PBEsol gives PtCo2Si2 (P4/mbm) a volume per atom of 11.6 Å3/atom. PBEsol predicts that MnNiCu (I4mm) has a volume per atom of 11.5 Å3/atom.